Simulation summary

With DFT (r2SCAN), we obtain for Zr<sub>6</sub>C<sub>5</sub>O (C2/m) a mass per unit volume of 6.68 g cm⁻³, an E<sub>compound</sub> − E<sub>competing</sub> phases of -21 meV atom⁻¹, an E<sub>coh</sub> of 7.63 eV/atom and a DOS at E<sub>F</sub> of 0.21 per eV per atom.

Calculations on a neutral Se vacancy in Ga2Se3 (P21/m) with r2SCAN+D4 yield a total magnetic moment change ΔM upon vacancy formation of 0.00 μ_B.

Calculations on the (100) facet of PdCo<sub>3</sub>N (Pm-3m) with DFT (r2SCAN) yield a specific surface energy of 1.97 J/m^2.

With DFT (r2SCAN), we obtain for LaRh3PtB (P6/mmm) a magnetization M of 0.00 μB/atom.

With DFT (r2SCAN), we obtain for Pt<sub>8</sub>Nb (I4/mmm) a bulk modulus B of 270 GPa.

Calculations on K<sub>3</sub>S<sub>2</sub>H (P2<sub>1</sub>/c) with r2SCAN+rVV10 yield a mass per unit volume of 1.89 g cm⁻³, an E<sub>compound</sub> − E<sub>competing</sub> phases of 39 meV atom⁻¹ and an E<sub>coh</sub> of 2.93 eV/atom.

With r2SCAN+rVV10, we obtain for PdRhB (Fdd2) an average volume per atom of 12.0 Å3/atom.

Calculations on Ir<sub>2</sub>OsZr<sub>5</sub> (Amm2) with DFT (r2SCAN) (remark: 30% if the elements aren't told apart) yield a Wulff area fraction of the main facet family of 18 %.

With r2SCAN+rVV10, we obtain for the (102) facet of CuRhHf<sub>4</sub> (P4/mmm) a work function φ of 4.09 eV.

Calculations on RuCa<sub>2</sub>Ge<sub>2</sub> (C2/m) with DFT (r2SCAN) yield a calculated VBM–CBM gap of 0.00 eV.

With r2SCAN+U, we obtain for ZrV2O7 (Pa-3) an E<sub>f</sub>(V_O) at the surface of 3.26 eV.

Calculations on Zn<sub>5</sub>Rb<sub>2</sub>As<sub>4</sub> (Cmcm) with r2SCANh yield a calculated VBM–CBM gap of 1.05 eV.

With r2SCAN+rVV10, we obtain for InZnGeAs<sub>3</sub> (I-42d) a magnetization M of 0.00 μB/atom.

With DFT (r2SCAN), we obtain for AlGa<sub>2</sub>Pt<sub>2</sub> (P-3m1) a mass per unit volume of 11.44 g cm⁻³, an E<sub>compound</sub> − E<sub>competing</sub> phases of 29 meV atom⁻¹, an E<sub>coh</sub> of 4.92 eV/atom and a DOS at E<sub>F</sub> of 0.18 per eV per atom.

With DFT (r2SCAN), we obtain for the (0001) facet of Sn<sub>2</sub>GaCo<sub>3</sub> (P6/mmm) a work function φ of 4.75 eV.

Calculations on Ti<sub>8</sub>O<sub>13</sub> (R-3) with r2SCAN+rVV10 yield a bulk modulus B of 182 GPa.